Simulation summary

Q: What does HSE06 ΔSCF on r2SCAN+rVV10 geometries give for a C atom (bonded to 3 H and N; one of 2 alike) of intact adsorbed HNMe2 on (0001) face of wurtzite-structure ZnO after hydroxylation, carrying 5.6 OH bridges per nm² (coverage 0.92 per nm²) (remark: the slab has an unscreened polarization field; the slab's own field lowers the top's lines by roughly 0.2 eV against the substrate's; a bond of the surface opens)?
A: The C 1s core-level binding energy (CLBE, from the surface's pre-adsorption vacuum level, aligned to one measured peak) is 289.86 eV.

Task: estimate the RPBE ΔSCF on r2SCAN+rVV10 geometries result for a C atom (bonded to H and 2 C; one of 2 alike) of intact adsorbed RuCp2 on bare NiSi(010), in the setting Pnma, whose b is the shortest axis (coverage 0.89 per nm²) (remark: its lab check passed, but had no case like this; the thin slab distorts; the surface is metastable, as it has a lower form; partly dissociated, with a bond stretched by over 18%).
Answer: C 1s core-level binding energy (CLBE, Fermi-level reference, aligned to one measured peak) 284.16 eV

Q: What does RPBE ΔSCF on r2SCAN+rVV10 geometries give for a C atom (bonded to 3 H and C; one of 2 alike) of intact adsorbed HNEt2 on pristine Cu(111) (coverage 1.14 per nm²) (remark: its lab check passed, but had no case like this; the hole is probably overscreened in this small cell)?
A: The C 1s core-level binding energy (CLBE, Fermi-level reference, aligned to one measured peak) is 285.00 eV.

Task: estimate the RPBE ΔSCF on r2SCAN+rVV10 geometries result for a C atom (bonded to 3 H and C; C-C 1.49 Å) of intact adsorbed acetylacetone (enol) on pristine Pt(111) (coverage 0.94 per nm²) (remark: its lab check passed, but had no case like this).
Answer: C 1s core-level binding energy (CLBE, Fermi-level reference, aligned to one measured peak) 284.54 eV

Task: estimate the HSE06 ΔSCF on r2SCAN+rVV10 geometries result for a C atom (in C12H33N4Zr; bonded to 2 H, N and C; C-N 1.45 Å, C-C 1.52 Å; one of 3 alike) of reacted Zr(NEtMe)4 (turned into C12H33N4Zr (with H from the slab, on O)) on β-Si3N4(0001) with 6.0 OH and 6.0 NH per nm² (coverage 0.67 per nm²) (remark: its lab check passed, but had no case like this; the surface is metastable, as it has a lower form; other products may be lower).
Answer: C 1s core-level binding energy (CLBE, from the surface's pre-adsorption vacuum level, aligned to one measured peak) 290.63 eV

Task: estimate the PBEsol ΔSCF on r2SCAN+rVV10 geometries result for a C atom (bonded to 3 H and N; one of 6 alike) of intact adsorbed ZrCp(NMe2)3 on clean (110)-oriented GaAs surface (coverage 0.74 per nm²) (remark: its lab check passed, but had no case like this).
Answer: C 1s core-level binding energy (CLBE, from the surface's pre-adsorption vacuum level, aligned to one measured peak) 290.58 eV

Q: What does HSE06 ΔSCF on r2SCAN+rVV10 geometries give for a C atom (in C8H23N2Si; bonded to 3 H and C; one of 4 alike) of reacted SiH2(NEt2)2 (turned into C8H23N2Si (with H from the slab, on Ga and O)) on a-InGaZnO₄ (6.9 OH/nm²) (coverage 0.43 per nm²) (remark: its lab check passed, but had no case like this; one small patch, and a learned potential made the glass; the surface is metastable, as it has a lower form; other products may be lower)?
A: The C 1s core-level binding energy (CLBE, from the surface's pre-adsorption vacuum level, aligned to one measured peak) is 289.89 eV.

Task: estimate the PBEsol ΔSCF on r2SCAN+rVV10 geometries result for a C atom (bonded to 3 H and Al; C-Al 1.97 Å) of intact adsorbed AlMe2Cl on hydroxylated (1̄11) surface of monoclinic ZrO₂ with 4.5 bridging OH groups per nm² (coverage 0.75 per nm²) (remark: its lab check passed, but had no case like this; partly dissociated, with a bond stretched by over 18%; a bond of the surface opens).
Answer: C 1s core-level binding energy (CLBE, from the surface's pre-adsorption vacuum level, aligned to one measured peak) 287.90 eV

Task: estimate the r2SCAN ΔSCF on r2SCAN+rVV10 geometries result for a C atom (in C4H10Ga; bonded to 2 H, C and Ga; one of 2 alike) of reacted GaEt3 (split into C4H10Ga (on Al) and C2H5 (on Al)) on pristine Al(111) (coverage 0.91 per nm²) (remark: its lab check passed, but had no case like this; other products may be lower).
Answer: C 1s core-level binding energy (CLBE, Fermi-level reference, aligned to one measured peak) 283.53 eV

Task: estimate the PBEsol ΔSCF on r2SCAN+rVV10 geometries result for a C atom (bonded to 2 H, C and Zn) of intact adsorbed ZnEt2 on bare a-Al₂O₃ (coverage 0.90 per nm²) (remark: its lab check passed, but had no case like this; one small patch, and a learned potential made the glass; at best metastable, as a reacted form is lower; a bond of the surface opens).
Answer: C 1s core-level binding energy (CLBE, from the surface's pre-adsorption vacuum level, aligned to one measured peak) 289.09 eV

Q: What does PBEsol ΔSCF on r2SCAN+rVV10 geometries give for a C atom (bonded to O and Co, and to 3 Mo of the surface; one of 2 alike) of intact adsorbed Co(CO)3(NO) on pristine Mo(110) (coverage 0.89 per nm²) (remark: its lab check passed, but had no case like this)?
A: The C 1s core-level binding energy (CLBE, Fermi-level reference, aligned to one measured peak) is 284.99 eV.

Task: estimate the r2SCAN ΔSCF on r2SCAN+rVV10 geometries result for a C atom (in C4H12N2Sn; bonded to 3 H and N; one of 4 alike) of the adsorbed product of the step O-H* + O-Sn(NMe2)3* → (O)2Sn(NMe2)2* + HNMe2 (earlier: Sn(NMe2)4 binds at O-H and loses NMe2 as HNMe2) on hydroxylated rutile SnO₂(110) (OH_t 4.7 nm⁻², OH_br 4.7 nm⁻²) (coverage 0.78 per nm²) (remark: its lab check passed, but had no case like this; the product may have lower forms).
Answer: C 1s core-level binding energy (CLBE, from the surface's pre-adsorption vacuum level, aligned to one measured peak) 291.24 eV

Task: estimate the PBEsol ΔSCF on r2SCAN+rVV10 geometries result for a C atom (in a molecule with no bond to the surface; bonded to H, 2 C and Hf; one of 10 alike) of intact adsorbed HfCp2Me2 on α-cristobalite SiO2(101) with 4.9 single silanols per nm² (coverage 0.61 per nm²) (remark: its lab check passed, but had no case like this).
Answer: C 1s core-level binding energy (CLBE, from the surface's pre-adsorption vacuum level, aligned to one measured peak) 289.82 eV

Task: estimate the PBEsol ΔSCF on r2SCAN+rVV10 geometries result for a C atom (bonded to 2 C and O) of intact adsorbed hexafluoroacetylacetone (enol) on bare m-HfO₂(001) surface (coverage 0.95 per nm²) (remark: its lab check passed, but had no case like this; the surface is metastable, as it has a lower form; at best metastable, as a reacted form is lower; a bond of the surface opens).
Answer: C 1s core-level binding energy (CLBE, from the surface's pre-adsorption vacuum level, aligned to one measured peak) 292.51 eV

Task: estimate the HSE06 ΔSCF on r2SCAN+rVV10 geometries result for a C atom (in C4H10Ga; bonded to 2 H, C and Ga; one of 2 alike) of reacted GaEt3 (split into C4H10ClGa (with Cl from the slab, on Cl) and C2H5 (on Ge)) on Si₀.₅Ge₀.₅(100)-(2×1):Cl with one Cl per dimer atom (coverage 0.82 per nm²) (remark: its lab check passed, but had no case like this; one random arrangement of the alloy; other products may be lower).
Answer: C 1s core-level binding energy (CLBE, from the surface's pre-adsorption vacuum level, aligned to one measured peak) 289.17 eV

Task: estimate the r2SCAN ΔSCF on r2SCAN+rVV10 geometries result for a C atom (bonded to H and 2 C, and to Rh of the surface; one of 3 alike) of intact adsorbed Ru(EtCp)2 on pristine Rh(111) (coverage 1.01 per nm²) (remark: its lab check passed, but had no case like this; partly dissociated, with a bond stretched by over 18%).
Answer: C 1s core-level binding energy (CLBE, Fermi-level reference, aligned to one measured peak) 284.13 eV

Task: estimate the RPBE ΔSCF on r2SCAN+rVV10 geometries result for a C atom (bonded to 2 F and C, and to Ta of the surface; C-F 1.37 to 1.47 Å, C-C 1.51 Å, C-surface Ta 2.28 Å) of intact adsorbed hexafluorobutadiene on uncovered, distorted (100) face of TaN in its cubic phase (coverage 0.65 per nm²) (remark: its lab check passed, but had no case like this; the thin slab distorts; the surface is metastable, as it has a lower form; the slab is probably too thin, so it may be 0.4 eV off; at best metastable, as a reacted form is lower).
Answer: C 1s core-level binding energy (CLBE, Fermi-level reference, aligned to one measured peak) 288.10 eV

Q: What does r2SCAN ΔSCF on r2SCAN+rVV10 geometries give for a C atom (in C8H10O2Ru; bonded to O and Ru, and to 3 W of the surface; one of 2 alike) of the adsorbed product of the step Ru(dmbd)(CO)3 → Ru(dmbd)(CO)2* + CO* (dmbd = 2,3-dimethylbutadiene) on pristine W(110) (coverage 0.88 per nm²) (remark: its lab check passed, but had no case like this; the product may have lower forms)?
A: The C 1s core-level binding energy (CLBE, Fermi-level reference, aligned to one measured peak) is 284.36 eV.

Task: estimate the HSE06 ΔSCF on r2SCAN+rVV10 geometries result for a C atom (bonded to 3 H and N; one of 6 alike) of intact adsorbed HfCp(NMe2)3 on bare Cu2O(111) (coverage 0.81 per nm²) (remark: its lab check passed, but had no case like this; another termination may be more stable; the surface is metastable, as it has a lower form; partly dissociated, with a bond stretched by over 18%).
Answer: C 1s core-level binding energy (CLBE, from the surface's pre-adsorption vacuum level, aligned to one measured peak) 290.27 eV

Task: estimate the PBEsol ΔSCF on r2SCAN+rVV10 geometries result for a C atom (in C3H9Si; bonded to 3 H and Si; one of 3 alike) of reacted SiMe3Cl (split into C3H9Si (on Si) and Cl (on Si)) on Si(111)-2×2 with adatoms plus rest atoms, clean (coverage 0.65 per nm²) (remark: its lab check passed, but had no case like this; the real surface's full reconstruction is left out; other products may be lower).
Answer: C 1s core-level binding energy (CLBE, from the surface's pre-adsorption vacuum level, aligned to one measured peak) 288.66 eV

Q: What does r2SCAN ΔSCF on r2SCAN+rVV10 geometries give for a C atom (bonded to 3 H and C; one of 2 alike) of intact adsorbed iPrOH on La₂O₃(0001) (hexagonal phase, clean surface) (coverage 0.83 per nm²) (remark: its lab check passed, but had no case like this; a little less sure, as it converged slowly)?
A: The C 1s core-level binding energy (CLBE, from the surface's pre-adsorption vacuum level, aligned to one measured peak) is 289.58 eV.

Q: What does r2SCAN ΔSCF on r2SCAN+rVV10 geometries give for a C atom (bonded to 2 F and 2 C; one of 4 alike) of intact adsorbed octafluorocyclobutane on clean anatase TiO₂(101) (coverage 0.86 per nm²) (remark: its lab check passed, but had no case like this)?
A: The C 1s core-level binding energy (CLBE, from the surface's pre-adsorption vacuum level, aligned to one measured peak) is 296.39 eV.

Q: What does PBEsol ΔSCF on r2SCAN+rVV10 geometries give for a C atom (in C8H13Pt; bonded to 3 H and Pt; one of 2 alike) of reacted Pt(MeCp)Me3 (split into C8H13Pt (on Ga and N) and CH3 (on Ga)) on clean (101̄0)-oriented GaN surface (coverage 1.01 per nm²) (remark: its lab check passed, but had no case like this; other products may be lower)?
A: The C 1s core-level binding energy (CLBE, from the surface's pre-adsorption vacuum level, aligned to one measured peak) is 288.97 eV.

Q: What does HSE06 ΔSCF on r2SCAN+rVV10 geometries give for a C atom (bonded to 2 C and O) of intact adsorbed hexafluoroacetylacetone (enol) on pristine p(2×2)-reconstructed Ge(100) with buckled dimers (coverage 0.78 per nm²) (remark: its lab check passed, but had no case like this; less sure, as electrons probably drifted into a level that the hole pulls down)?
A: The C 1s core-level binding energy (CLBE, from the surface's pre-adsorption vacuum level, aligned to one measured peak) is 291.00 eV.

Q: What does r2SCAN ΔSCF on r2SCAN+rVV10 geometries give for a C atom (bonded to 3 H and C; one of 9 alike) of intact adsorbed Ta(NtBu)(NEt2)3 on pristine Ru(0001) (coverage 0.63 per nm²) (remark: its lab check passed, but had no case like this; a charge-transfer final state, so the main line may lie higher)?
A: The C 1s core-level binding energy (CLBE, Fermi-level reference, aligned to one measured peak) is 285.15 eV.

Task: estimate the PBEsol ΔSCF on r2SCAN+rVV10 geometries result for a C atom (in C2H5Zn; bonded to 2 H, C and Zn) of the adsorbed product of the step N-H* + ZnEt2 → N-ZnEt* + C2H6 on TiN(111), with a full layer of NH in the places of the next N (coverage 1.08 per nm²) (remark: its lab check passed, but had no case like this; an idealized termination; the product may have lower forms; the hole is probably overscreened in this small cell).
Answer: C 1s core-level binding energy (CLBE, Fermi-level reference, aligned to one measured peak) 284.75 eV

Task: estimate the PBEsol ΔSCF on r2SCAN+rVV10 geometries result for a C atom (bonded to O and Co, and to Ir of the surface; one of 4 alike) of intact adsorbed dicobalt hexacarbonyl tert-butylacetylene on bare Ir(111) (coverage 0.63 per nm²) (remark: its lab check passed, but had no case like this; partly dissociated, with a bond stretched by over 18%; at best metastable, as a reacted form is lower).
Answer: C 1s core-level binding energy (CLBE, Fermi-level reference, aligned to one measured peak) 285.76 eV

Task: estimate the PBEsol ΔSCF on r2SCAN+rVV10 geometries result for a C atom (bonded to 3 H and C) of intact adsorbed HNEtMe on CoSi₂(111) (bare, Si-Co-Si termination) (coverage 0.91 per nm²) (remark: its lab check passed, but had no case like this; the hole is probably overscreened in this small cell).
Answer: C 1s core-level binding energy (CLBE, Fermi-level reference, aligned to one measured peak) 285.68 eV

Q: What does PBEsol ΔSCF on r2SCAN+rVV10 geometries give for a C atom (bonded to 3 F and C; C-F 1.33 to 1.37 Å, C-C 1.53 Å) of intact adsorbed hexafluoroacetylacetone (enol) on bare MgO(100) (coverage 0.71 per nm²) (remark: its lab check passed, but had no case like this; at best metastable, as a reacted form is lower; a bond of the surface opens; less sure, as electrons probably drifted into a level that the hole pulls down)?
A: The C 1s core-level binding energy (CLBE, from the surface's pre-adsorption vacuum level, aligned to one measured peak) is 296.35 eV.

Q: What does HSE06 ΔSCF on r2SCAN+rVV10 geometries give for a C atom (in CH3; bonded to 3 H, and to Si of the surface) of reacted GaMe3 (split into C2H6Ga (on C) and CH3 (on Si)) on clean (112̄0) surface of the 4H polytype of SiC (coverage 0.93 per nm²) (remark: its lab check passed, but had no case like this; other products may be lower)?
A: The C 1s core-level binding energy (CLBE, from the surface's pre-adsorption vacuum level, aligned to one measured peak) is 288.71 eV and the XPS chemical shift of C 1s from the substrate component is 0.81 eV.

Task: estimate the PBEsol ΔSCF on r2SCAN+rVV10 geometries result for a C atom (bonded to 2 H, C and S) of intact adsorbed EtSH on (0001)-oriented AlN with three-quarters of a monolayer of fluorine atoms, referenced to the topmost aluminum layer (coverage 1.00 per nm²) (remark: its lab check passed, but had no case like this; the slab has an unscreened polarization field; the slab's own field lowers the top's lines by roughly 0.55 eV against the substrate's; a bond of the surface opens).
Answer: C 1s core-level binding energy (CLBE, from the surface's pre-adsorption vacuum level, aligned to one measured peak) 291.83 eV

Q: What does r2SCAN ΔSCF on r2SCAN+rVV10 geometries give for a C atom (in C2H6InO3; bonded to 3 H and In) of the adsorbed product of the step O-InMe2* + O3 → O-InMe(CH2-OOOH)* (earlier: InMe3 binds at O-H and loses Me as CH4) on hydroxylated cubic bixbyite In₂O₃(111) (3.4 bridging OH/nm²) (coverage 0.56 per nm²) (remark: its lab check passed, but had no case like this; the product may have lower forms)?
A: The C 1s core-level binding energy (CLBE, from the surface's pre-adsorption vacuum level, aligned to one measured peak) is 288.82 eV.